Calculated properties

bare (0001) β-Si3N4, Si atom (in Cl2Si; bonded to 2 Cl, and to 3 N of the surface) of the adsorbed product of the step SiCl3* → SiCl2* + Cl* (earlier: Si2Cl6 dissociates at its bond to SiCl3; SiCl3 = trichlorosilyl), coverage 0.67 per nm² / r2SCAN ΔSCF on r2SCAN+rVV10 geometries (remark: its lab check passed, but had no case like this; the surface is metastable, as it has a lower form; the product may have lower forms) / E_B(Si 2p3/2) (adsorbate-free surface E_vac = 0, calibrated to one experimental line): 109.05 eV / Si 2p3/2 BE shift from the substrate signal: 2.25 eV / ΔBE_initial(Si 2p3/2) vs. substrate peak: 2.60 eV / screening component of the substrate-referenced silicon 2p3/2 binding-energy shift: -0.35 eV
dimerized Si(100) (2×1) fully covered by NH2/H pairs, one per dimer, with the NH2 groups in line along one side of the row, Si atom (in H2ISi; bonded to 2 H and I, and to N of the surface) of reacted SiH2I2 (split into H2ISi (on N) and I (with no bond to the surface)), coverage 0.85 per nm² / PBEsol ΔSCF on r2SCAN+rVV10 geometries (remark: its lab check passed, but had no case like this; other products may be lower) / E_B(Si 2p3/2) (adsorbate-free surface E_vac = 0, calibrated to one experimental line): 106.19 eV / Si 2p3/2 BE shift from the substrate signal: 2.80 eV
bare Pnma-NiSi(010) (shortest cell edge along b), surface Si atom (bonded to 4 Ni and Si, and to C of the adsorbate; level with the adsorbate-free surface's top heavy atom) beside intact adsorbed RuCp2, coverage 0.89 per nm² / r2SCAN ΔSCF on r2SCAN+rVV10 geometries (remark: its lab check passed, but had no case like this; the thin slab distorts; the surface is metastable, as it has a lower form; partly dissociated, with a bond stretched by over 18%) / BE(Si 2p3/2) relative to the Fermi edge with single-line experimental calibration: 99.46 eV / Si 2p3/2 BE shift from the substrate signal: -0.11 eV / ΔBE_initial(Si 2p3/2) vs. substrate peak: -0.05 eV / screening component of the substrate-referenced silicon 2p3/2 binding-energy shift: -0.06 eV
Si0.5Ge0.5(100)-(2×1), with one H on each dimer atom, surface Si atom (bonded to H, Si and Ge, and to N of the adsorbate; level with the adsorbate-free surface's top heavy atom) beside reacted Al(NMe2)3 (inserted into a surface Ge-Si bond), coverage 0.82 per nm² / r2SCAN ΔSCF on r2SCAN+rVV10 geometries (remark: its lab check passed, but had no case like this; one random arrangement of the alloy; other products may be lower) / E_B(Si 2p3/2) (adsorbate-free surface E_vac = 0, calibrated to one experimental line): 105.01 eV / Si 2p3/2 BE shift from the substrate signal: 1.06 eV / ΔBE_initial(Si 2p3/2) vs. substrate peak: 0.62 eV / screening component of the substrate-referenced silicon 2p3/2 binding-energy shift: 0.44 eV